Compound	System	Functional	Remark	Result
hydrogen-passivated silicon (001) 2×1 surface at −3.0% strain parallel to the surface	reaction Si2H6(g) + H* → SiH3* + SiH4(g) (exchange with a surface group; the molecule's Si atom gives one of its own H atoms to the leaving group, and takes the surface's) at a surface Si atom, 2.22 nm² cell	rev-vdW-DF2//r²SCAN+rVV10	not checked against measurements	activation energy with respect to the adsorbed reactant 1.71 eV; E_TS relative to separated reactants 1.41 eV; reverse reaction barrier relative to the adsorbed product state 1.87 eV; ΔE‡_overall, largest rise from any state to a subsequent one, desorption step included 1.71 eV
methylated amorphous SiO2 with 2.8 Si-CH3/nm² and 1.4 OH/nm² (model of SiOCH)	reaction O-H* + MoO2Br2 → O-MoO2Br* + HBr, 1.45 nm² cell	HSE06-D3(BJ)//r²SCAN+rVV10	r2SCAN+rVV10 missed its lab check on barriers; one patch of a glass that a learned potential made; the slab may have a lower form	energy barrier with respect to the adsorbed state 0.99 eV; E_TS relative to the separated reactants 0.05 eV
Si0.5Ge0.5(100)-(2×1), with one H on each dimer atom	etch step (*Ge)2(*SiH)Ge(OH) + H2O(g) → (*Ge)(*SiH)Ge(OH)2 + *GeH (H2O breaking the Ge-Ge back bond), 1.22 nm² cell	HSE06-D3(BJ)//r²SCAN+rVV10	r2SCAN+rVV10 missed its lab check on barriers; one random arrangement of the alloy	reaction barrier measured from the adsorbed initial state 1.76 eV; TS energy relative to isolated reactants 1.31 eV; reverse activation energy 0.81 eV
hydroxylated β-Ga2O3(010), with 5.8 terminal OH and 5.8 bridging OH per nm²	reaction O-H* + Si2Cl6 → O-Si(SiCl3)Cl2* + HCl (first ligand exchange; SiCl3 = trichlorosilyl), 1.37 nm² cell	HSE06-D3(BJ)//r²SCAN+rVV10	r2SCAN+rVV10 missed its lab check on barriers; a lower path may exist	activation energy with respect to the adsorbed reactant 0.11 eV; E_TS relative to separated reactants -0.88 eV; reverse reaction barrier relative to the adsorbed product state 0.41 eV; ΔE‡_overall, largest rise from any state to a subsequent one, desorption step included 0.31 eV